monoclinic Cd2MgZnS2Se2 in Pm, No. 6 was studied in r²SCAN+D3(BJ), where its enthalpy of formation equals -1.02 eV/atom. Within DFT (PBEsol), orthorhombic intermetallic MoRhAg in Imm2, No. 44 is found to have an enthalpy of formation of 0.16 eV/atom. Within PET-MAD-S 1.6 (machine-learned potential), monoclinic K2MgGeSe2S2 in C2, No. 5 is found to have an enthalpy of formation of -1.20 eV/atom. Pt2Ni4Al3Ge3 in I4/mmm was studied in r²SCAN+rVV10, where its enthalpy of formation equals -0.38 eV/atom. rhombohedral GeCrTe3 in R-3, No. 148 was studied in DFT (r2SCAN) (remark: doubtful: it includes the strain energy of another functional's geometry), where its enthalpy of formation equals -0.31 eV/atom. Within RPA@r²SCAN, cubic NbRuAs (niobium ruthenium arsenide) in F-43m, No. 216 is found to have an enthalpy of formation of -0.53 eV/atom. Within DFT (LDA), Li5GaO4 in P2/m (remark: doubtful: it includes the strain energy of another functional's geometry) is found to have an enthalpy of formation of -2.09 eV/atom. Within r²SCAN+D3(BJ)-ATM+SOC, tetragonal intermetallic Pt4Pd3Al in I4/mmm, No. 139 is found to have an enthalpy of formation of -0.37 eV/atom. Within DFT (LDA), hexagonal Pb3SrTa2O9 (lead strontium tantalum oxide) in P63/m, No. 176 (remark: doubtful: it includes the strain energy of another functional's geometry) is found to have an enthalpy of formation of -2.46 eV/atom. Within PET-OMat-S (machine-learned potential), orthorhombic MgHg2Se2Te in Imm2, No. 44 is found to have an enthalpy of formation of -0.46 eV/atom. orthorhombic AgGaSTe in I212121, No. 24 was studied in r²SCAN+D3(BJ)-ATM, where its enthalpy of formation equals -0.47 eV/atom. monoclinic Ba3Sr2CaF6 (barium strontium calcium fluoride) in C2/m, No. 12 was studied in hybrid DFT (HSE06), where its enthalpy of formation equals -2.99 eV/atom.